First-principles data

GW (G0W0@PBE) run on wurtzite ZnO [P63mc] finished: computed band gap = 2.04 eV; vs expt.: band gap 3.3 eV (298 K)
SevenNet-l3i5 (machine-learned potential) run on Hf3Nb3Al2C4 [P3m1] finished: atomic volume = 14.5 Å³/atom
PBE run on TaW2MoP4 [Pmm2], +1% strain applied along the [100] axis finished: electronic DOS in a window of about ±0.2 eV centered on the Fermi energy = 0.403 states/eV per atom, strain energy per atom = 1.155 meV/atom, uniaxial stress (tension positive) = 2.680 GPa
PBEsol run on KNbO3 [Amm2] finished: lowest zone-center optical phonon frequency (negative if imaginary) = -49.18 cm-1, orientationally averaged electronic relative permittivity ε_r,∞ = 5.595, zero-frequency electronic refractive index (directional average) = 2.365; vs expt.: electronic permittivity 4.5 (single crystal, at 1060 nm, square of refractive index at 1.06 um), refractive index 2.3